5-coordinate surface site on α-AlF3(01-12), reaction AlBr* + F* + SiBr4(g) → AlBr2* + SiFBr3(g) at a top Al atom (originally bonded to 5 F), 1.92 nm² cell by rev-vdW-DF2//r2SCAN+rVV10 (remark: not checked against measurements; a state may be metastable) → reaction energy of the ligand uptake step 0.13 eV
diamond cubic Si in Fd-3m, S on Si's site next to interstitial Cl, charge 0, spin 1/2, about Cs symmetry, nucleus: Si with 4 Si at 2.35 to 2.36 Å, 5.61 Å from the atom with the most spin, mean of 2 alike by DD-PBE0 on HSE06 geometries → Voronoi spin population of the atom 0.018 electrons
the reaction W(CH3NCH2)* → W* + CH3NCH2* on W(110) by optB88-vdW//rev-vdW-DF2 (remark: the same calculation in rev-vdW-DF2 missed its lab check) → activation energy (Ea) relative to the adsorbed reactant state 0.50 eV
Ru(acac)3 adsorbed on Mo(110), with half a layer of O in threefold hollows (2×1), coverage 0.55 per nm², intact by rev-vdW-DF2 (remark: not checked against measurements; partly dissociated, with a bond stretched by over 18%) → adsorbate binding energy Eb (more negative = stronger binding) -1.63 eV
gas-phase reaction Hf(NMe2)4(PMe3) → Hf(NMe2)4 + PMe3 by PBE0-D3(BJ) → Hf-L bond length in the reactant (L = leaving ligand, bound through P) 2.914 Å, total bond order to the leaving ligand (Wiberg-Mayer analysis) 0.29, relaxed bond force constant k_relaxed for the bond that dissociates 44 N/m, QTAIM charge of the leaving ligand in the reactant 0.06 e, electronic bond dissociation energy without fragment relaxation 91 kJ mol⁻¹
pristine W(110) compared with an amorphous Si3N4 surface carrying 4.3 NH2 and 4.3 NH groups per nm², initial uptake of tris(tert-butoxy)(hydroxy)silane with no inhibitor, precursor at 10 Pa by transition-state theory on rev-vdW-DF2//r2SCAN+rVV10 (no better than guessing on published processes) (remark: this method missed its lab check on sticking probabilities; first steps on ideal surfaces, not a film's selectivity; one patch of a glass that a learned potential made; the limits are for a further step that takes 1 s or no time; the slab has a lower form; this approach missed its lab check on selectivity; uptake on Si3N4 may be too low) → lower bound on log10(r_uptake on W(110) / r_uptake on Si3N4) at 250 °C 3.2, lower bound on log10(r_uptake on W(110) / r_uptake on Si3N4) at 350 °C 3.8, upper bound for the uptake rate on W(110) relative to that on Si3N4, as log10, at 250 °C 5.5, upper bound for the uptake rate on W(110) relative to that on Si3N4, as log10, at 350 °C 7.8
amorphous InGaZnO4, O vacancy (charge +1; the missing O was bonded to 1 Ga and 3 Zn; nearest metals Zn at 1.8 Å, Zn at 1.9 Å, Zn at 2.6 Å, Ga at 3.0 Å and In at 3.4 Å) by LAK on r2SCAN geometries (remark: not checked against measurements; a learned potential made the glass; this form is never the stable one in HSE06) → RMS field spread σB of the whole In, Ga and H EPR hyperfine pattern about its center of gravity 7.4 mT, rms width of the whole ESR spectrum from In, Ga and H hyperfine coupling with the dominant nucleus omitted 5.8 mT, fractional spin participation ratio in a supercell of approximately 170 atoms 0.047
amorphous Si3N4 with surface densities of 4.3 NH2 and 4.3 NH per nm², tricarbonyl(trimethylenemethane)ruthenium adsorbed on a full inhibitor layer of 1,2,4-triazole (bound by triazole + NH2* → C2H2N3* + NH3; 3.4 per nm²), less one molecule per cell,, 1.16 nm² cell, gas at 10 Pa by transition-state theory on rev-vdW-DF2//r2SCAN+rVV10 (remark: not checked against measurements; one patch of a glass that a learned potential made; the slab has a lower form; with estimated vibrations) → common logarithm of the fraction of sites occupied by the intact molecule at equilibrium at 250 °C, disregarding reactions -7.8
hydrogen in-diffusion at Ru(10-10), 1.4 H atoms/nm², from its most stable site up to 2.15 Å deep to that 2.15 to 4.3 Å deep, no tunneling by rev-vdW-DF2 + harmonic transition-state theory → log10 of the rate coefficient in 1/s at 200 °C 6.0, log10 of the rate coefficient in 1/s at 300 °C 7.2, log10 of the rate coefficient in 1/s at 400 °C 8.1
AlH(CH3)2* → Al(CH3)2* + H* on the Al-terminated RuAl(100) surface by rev-vdW-DF2 → d(Al–H) at the transition state for the bond being cleaved 3.69 Å, ν‡ (magnitude of the imaginary frequency, fixed slab) 271 1/cm, net Bader charge on the adsorbate in the activated complex -0.41 e, ZPE correction to Ea,fwd -0.09 eV
O-covered TiN(111) (1 ML O in the sites the next N layer would occupy), 1/3 of the O carrying H, tetrakis(dimethylamido)hafnium adsorbed, 0.93 nm² cell, gas at 10 Pa by transition-state theory on optB88-vdW//r2SCAN+rVV10 (remark: not checked against measurements; a lower, reacted state exists) → common logarithm of the fraction of sites occupied by the intact molecule at equilibrium at 250 °C, disregarding reactions -7.6
gaseous ZnMe2⁺, doublet, cation of: dimethylzinc by ωB97X-D3(BJ) → ZPE 1.869 eV
Mg2Ga5 in I4/mmm, r2SCAN structure by PBEsol + Boltzmann transport with a constant relaxation time (remark: the same calculation in r2SCAN missed its lab check on Hall coefficients for a constant mean free path; a component's sign depends on the scattering that is assumed) → ordinary RH at 295 K (H ∥ a, low-field limit, negative if electron-like) 4.58 ×10⁻¹⁰ m³/C, weak-field ordinary Hall constant at 295 K for a c-axis field (positive if hole-like) 1.28 ×10⁻¹⁰ m³/C, orientationally averaged weak-field ordinary Hall coefficient at 295 K 3.48 ×10⁻¹⁰ m³/C
MgF2(110), reaction Mg(DME)* + 2 F* → Mg vacancy + MgF2(DME)(g) (DME = 1,2-dimethoxyethane) at a top Mg atom (originally bonded to 5 F), 1.58 nm² cell by RPBE//r2SCAN+rVV10 (remark: not checked against measurements) → ΔE_des of the etch product 3.67 eV
4H-SiC in P63mc, P on Si's site next to a vacancy of Si, 4H polytype, charge 0, spin 3/2, on the hexagonal site of Si and the quasi-cubic site of Si, about Cs symmetry, nucleus: Si with 4 C at 1.83 to 1.91 Å, 1.83 Å from the atom with the most spin by r2SCAN on HSE06 geometries → Voronoi spin population of the atom 0.007 electrons
gaseous AlMe3(C2H4), name: (ethylene)trimethylaluminium by ωB97M-V without VV10//ωB97X-D3(BJ) (remark: not checked against measurements) → mean electronic polarisability at zero frequency 13.9 Å3
gas-phase electron-impact dissociative ionization e + Zn(GeH3)Cl → ZnCl⁺ + GeH3 + 2e by CCSD(T)//ωB97X-D3(BJ) (remark: not checked against measurements) → thermochemical onset at 0 K 11.92 eV
elementary step MoO2(NH2)Br2* → MoO2(NH)Br2* + H* on β-Mo2N(001) (Mo/N termination) by r2SCAN+rVV10//rev-vdW-DF2 (remark: this method puts whole depositions too far uphill) → ΔE_rxn (species adsorbed separately) 0.59 eV
gas-phase reaction Bi(iPr)3 → BiH(iPr)2 + propene by transition-state theory on r2SCAN-D4//ωB97M-V (remark: not checked against measurements) → log10[k∞(200 °C)/s⁻¹] -8.3, log10[k∞(300 °C)/s⁻¹] -4.4, log10[k∞(400 °C)/s⁻¹] -1.7
a-SiO2 surface at a coverage of 4.1 OH/nm², band of the rock of SiH2 bonded to I and O (mixed with the skeletal bend at SiH2 bonded to I and O; twist of SiH2 bonded to I and O; one mode per cell) at the reacting site after the step O-H* + SiH2I2 → O-SiH2I* + HI, 1.5 nm² cell by r2SCAN+rVV10 (remark: such values missed their lab check in r2SCAN+rVV10; one small patch, and a learned potential made the glass; the product may have lower forms) → harmonic vibrational frequency 575 1/cm, harmonic frequency of the deuterated isotopologue (D replacing H) 433 1/cm
BuOH adsorbed on amorphous HfO2 with 6.7 OH per nm², coverage 0.84 per nm², intact by r2SCAN+rVV10 (remark: one small patch, and a learned potential made the glass) → E_def(surface) 0.63 eV, ΔE_def of the adsorbate 0.11 eV, interaction term of the adsorption energy, with adsorbate and surface in their deformed geometries -2.18 eV, nonlocal vdW term of the adsorption energy -0.54 eV
wurtzite AlN carrying Be on the cation sublattice at 4.17% site occupancy and O on the anion sublattice at 4.17% site occupancy, stress-free, one quasi-random Al46Be2N46O2 cell, single domain by r2SCAN meta-GGA (remark: the same calculation in r2SCAN+rVV10 missed its lab check) → 33 component of the piezoelectric strain tensor d 5.0 pm/V, 31 component of the piezoelectric strain tensor d -2.0 pm/V, 15 component of the piezoelectric strain tensor d -2.2 pm/V, effective thin-film piezoelectric constant d33,f, clamped in plane, along c 3.92 pm/V
gaseous AlH2(NEt2), name: (diethylamido)dihydridoaluminium by ωB97M-V//ωB97X-D3(BJ) → change in cation energy upon geometry optimization from the neutral structure -0.42 eV
fluorinated α-Al2O3(0001), with 15.3 F per nm², ligand transfer F* + TiCl4 → Cl* + TiFCl3, which hands Cl to a top Al atom (originally bonded to 3 O and 3 F), 1.37 nm² cell by r2SCAN+rVV10 → Cl-Al separation at the saddle point (bond formed in the reaction) 2.21 Å, Ti-F separation at the saddle point (bond formed in the reaction) 2.60 Å, Ti-Cl separation at the saddle point (bond broken in the reaction) 2.69 Å, F-Al distance at the transition state, a bond that the reaction breaks, shorter of two 1.79 Å, F-Al interatomic distance at the saddle point, longer of two bonds the reaction breaks 1.95 Å, ω_imag at the TS, lower bound on its absolute value 112 1/cm
H_i defect in amorphous In-Ga-Zn oxide, cation ratio In:Ga:Zn = 1:1:4, mean over 9 sites with 2 Zn around the site by HSE06 hybrid DFT (remark: a learned potential made the glass; not checked against measurements; in r2SCAN it would probably ionise first at some sites) → minimum single-hop migration barrier of H among metal sites, q = -1 0.58 eV
germanium (Ge), F interstitial by r2SCAN with HSE06 band edges (remark: a charge may not be stable; a lower state may be missing; a further charge may be stable; this method missed its lab check) → highest stable defect charge state 1 e, lowest stable charge state q -1 e
amorphous In-Ga-Zn-O (In:Ga:Zn = 2:1:1), In atom (bonded to 6 O; 2.61 Å from the defect) at interstitial H (charge -1; as a hydroxyl; nearest metals In at 2.6 Å, In at 2.6 Å, Ga at 2.6 Å, In at 3.0 Å and In at 3.1 Å) by r2SCAN meta-GGA (remark: not checked against measurements; a learned potential made the glass; it may ionize in a larger cell; metals trap two of the electrons, and in HSE06 such forms are almost never as stable as charge +1; includes a lasting rearrangement of the glass; without the cell's charged background, about 0.2 eV higher per unit of positive charge; with the core hole its sign may differ) → initial-state In 1s core-level binding energy shift relative to the In average in the defect-free film -0.04 eV, initial-state chemical shift of the In 1s XPS binding energy from the same atom's defect-free value 0.21 eV
an isolated pair of neutral Be and Pb atoms, lowest electronic state found, spin-unrestricted by scalar-relativistic CCSD(T) (remark: unlike r2SCAN's) → number of excess majority-spin electrons at a distance of 0.6 Å 0.00
first transition structure for scission of the Sn-O bond of Sn(OH)3-OSn(OH)3, a molecular model of SnO2, by the F⁻ ion in water, 1 further explicit water, etchant at 1 mol/L, a path on which the metal first binds the new group; at this point: Sn-F forms and H transfer by B3LYP-D4/C-PCM → Sn(central)–O(leaving) bond length 1.958 Å, magnitude of the imaginary frequency ν‡ 69 1/cm, length of the forming Sn–F bond 2.885 Å, angle of the bond being formed to the leaving-group bond 80 deg
CsCl-type LiPd in Pm-3m, r2SCAN structure by GGA-PBEsol → areal ballistic conductance for transport normal to the (001) plane 0.770 ×10¹⁵ S/m², areal ballistic conductance for transport normal to the (110) plane 0.804 ×10¹⁵ S/m², areal ballistic conductance for transport normal to the (111) plane 0.849 ×10¹⁵ S/m²
gas-phase dissociative electron attachment e⁻ + InH(OMe)2 → In(OMe)2⁻ + H by r2SCAN-D4//ωB97X-D3(BJ) (remark: not checked against measurements) → thermochemical onset at 0 K 0.26 eV
gaseous HfF4(OMe2), name: (dimethyl ether)tetrafluorohafnium by r2SCAN-D4//ωB97X-D3(BJ) (remark: not checked against measurements) → vertical ionization energy 11.19 eV, IP_ad (cation is a complex of weakly interacting fragments) 10.08 eV